Computed values

| Compound | Case | Functional | Remark | Result |
|---|---|---|---|---|
| a-SiOCN containing 11 at.% H (Si40O40N18C10H14 cell) | reaction Si-C + H2O → Si-OH + H-C of one molecule with one Si-C bond, at one 1.88 Å bond picked as typical, with the attacked Si bonded to 2 O, 1 N and 1 C, and the leaving C to 2 H and 2 Si at angles of 106°, 106° and 129° to the bond, before the molecule comes | r2SCAN+rVV10 | the glass is a bond-switching model | Bader atomic charge Q of the attacked silicon centre 3.11 e; q_Bader(leaving C) -1.49 e |
| H–Si(100)(2×1) with one Si–H bond per dimer atom | band of the Mo-Cl stretch of Cl bonded to Mo (mixed with the motion of the slab's own bonds; one mode per cell) at the reacting site after the step Si-H* + MoCl5 → Si-MoCl4* + HCl, in-plane cell area of 1.2 nm² | r2SCAN+rVV10 | not checked against measurements; this method's intensities are noisy on Si and Ge, and weak ones by twofold or more; the product may have lower forms; less sure, as it couples to atoms that were held | surface-normal component of the infrared intensity per cell 0.2 km/mol |
| SiHCl2* → SiCl2* + H* step on ruthenium/silicon-terminated CsCl-type RuSi(110) | - | rev-vdW-DF2 | this method missed its lab check | transition-state energy relative to the adsorbed reactant 0.44 eV |
| a shorted capacitor of polar (Pca21) Hf0.5Zr0.5O2 (001) between W(110) electrodes | 8 cation planes thick, ordered alloy, at -2% biaxial strain, bcc W strained to fit the film, abrupt single-domain model, polarization counted from cubic fluorite | TASK on r2SCAN+rVV10 geometries | not checked against measurements | internal electric field along the film normal (positive along the polarization) 1.5 MV/cm |